Si(100)-(2×1)-H phase with all dimers doubly occupied as H–Si–Si–H, band of the antisymmetric deformation of CH3 bonded to N (mixed with the antisymmetric deformation of CH3 bonded to C; 6 modes per cell) at the reacting site after the step Si-H* + Hf(NEtMe)4 → Si-Hf(NEtMe)3* + HNEtMe, 1.2 nm² supercell | rev-vdW-DF2 (remark: the product may have lower forms) | harmonic vibrational frequency (intensity-weighted average): 1433 cm⁻¹
4H-silicon carbide, pair made of a C self-interstitial and a H interstitial defect, 4H polytype, charge -1, C1 symmetry, local vibrational mode: the highest of 7 found about its light atoms, mainly a stretch of C-H | PBEsol at r2SCAN's lattice (remark: further local modes may be missing) | vibrational frequency in the harmonic approximation: 2829 cm⁻¹
gallium(III) nitride, pair made of Fe on the Ga site and Si on the Ga site, charge +1, C1 symmetry, local vibrational mode: the 2nd highest of 7 | DFT-r2SCAN (remark: may lie within the host's longitudinal optical band) | vibrational frequency in the harmonic approximation: 776 cm⁻¹ | wavenumber ν̃ in the harmonic approximation (Si-30 replacing Si-28 on the defect's Si site): 770 cm⁻¹
alpha-quartz silicon dioxide, pair made of Mg on the Si site and a H interstitial defect, charge -1, C1 symmetry, local vibrational mode: the 2nd highest of 3, a bend or wag of H across its bond to O, in a phonon gap | DFT-r2SCAN (remark: its lab check passed, but had no case like this) | vibrational frequency in the harmonic approximation: 1016 cm⁻¹ | harmonic frequency calculated in the 72-atom host supercell with one k-point: 1025 cm⁻¹
Ge(110) with adsorbed H covering the rest of the surface, band of the antisymmetric deformation of SiH3 bonded to Si (2 modes per cell) at the reacting site after the step Si2H6(g) → Si2H5* + H* (at two bonded surface atoms (bare Ge and bare Ge)), 1.4 nm² supercell | r2SCAN+rVV10 (remark: the product may have lower forms) | harmonic vibrational frequency (intensity-weighted average): 938 cm⁻¹ | harmonic wavenumber ν̃ of the deuterated analogue (D instead of H): 673 cm⁻¹
β-Si3N4(0001) with 6.0 NH2 and 6.0 NH per nm², band of the C-H stretch of CH3 bonded to N (the 2nd highest in wavenumber of 3 such; one mode per cell) at the reacting site after the step N-H* + HfCp(NMe2)3 → N-Hf(C5H5)(NMe2)2* + HNMe2, 1.5 nm² cell | rev-vdW-DF2 (remark: such values missed their lab check in r2SCAN+rVV10; the product may have lower forms) | vibrational frequency in the harmonic approximation: 3011 cm⁻¹
bare (0001) surface of α-Al2O3, band of the antisymmetric C-H stretch of CH3 bonded to Si (the higher in wavenumber of 2 such; 3 modes per cell) at the reacting site after the step SiMe3(NMe2) → SiMe3* + NMe2*, 1.4 nm² supercell | DFT-PBEsol (remark: such values missed their lab check in r2SCAN+rVV10; the product may have lower forms) | harmonic vibrational frequency (intensity-weighted average): 3074 cm⁻¹
OH-terminated monoclinic HfO2(001) (7.6 bridging OH nm⁻²), band of the Si-O stretch of O bonded to two Hf and Si (mixed with the skeletal bend at Si bonded to three C and O; one mode per cell) at the reacting site after the step O-H* + SiMe3(NMe2) → O-SiMe3* + HNMe2, 1.1 nm² supercell | rev-vdW-DF2 (remark: such values missed their lab check in r2SCAN+rVV10; the product may have lower forms) | vibrational frequency in the harmonic approximation: 859 cm⁻¹
zinc(II) selenide, pair made of a vacant Se site and a H interstitial defect, charge +1, C2v symmetry, local vibrational mode: the highest of 3, an asymmetric Zn-H-Zn stretch | DFT-r2SCAN (remark: rough, as the stretch pulls hard on its neighbours) | vibrational frequency in the harmonic approximation: 1150 cm⁻¹ | harmonic frequency calculated in the 64-atom host supercell with one k-point: 1149 cm⁻¹ | wavenumber ν̃ in the harmonic approximation for ²H on the defect's H site: 815 cm⁻¹
pristine Ru(0001) slab, band of the Si-C stretch of CH3 bonded to Si (mixed with the rock of CH3 bonded to Ru and Si; one mode per cell) at the reacting site before the step Cl* + SiMe3* → SiMe3Cl (earlier: SiMe3Cl dissociates at its bond to Cl), 1.0 nm² supercell | rev-vdW-DF2 (remark: such values missed their lab check in r2SCAN+rVV10) | vibrational frequency in the harmonic approximation: 649 cm⁻¹
zinc-blende SiGe in F-43m, interstitial H next to interstitial O, an ordered alloy, charge -1, Cs symmetry, local vibrational mode: the highest of 8, mainly a stretch of Si-H | PBEsol at r2SCAN's lattice (remark: rough, as the stretch pulls hard on its neighbours) | harmonic frequency calculated in the 64-atom host supercell with one k-point: 1342 cm⁻¹
zinc(II) oxide, C on the O site, charge -1, Cs symmetry, local vibrational mode: the 3rd highest of 3 | HSE06 at r2SCAN's lattice (remark: its lab check passed, but had no case like this; may lie within the host's longitudinal optical band) | vibrational frequency in the harmonic approximation: 596 cm⁻¹